| Compound | Symmetry | Method | Plasma frequency [eV] | rms Fermi velocity [×10⁶ m/s] | Logarithmic moment ωln of the Eliashberg function [meV] | α²F(ω)/ω-weighted RMS phonon energy [meV] | Product λ⟨ω²⟩ of electron-phonon coupling strength and mean-square phonon energy [meV²] | λ-weighted median phonon energy [meV] |
|---|---|---|---|---|---|---|---|---|
| Zr3PtCu2Al3 | P-62m | PBEsol with spin–orbit coupling | 2.3 | 0.27 | 18 | 20 | 110 | 18 |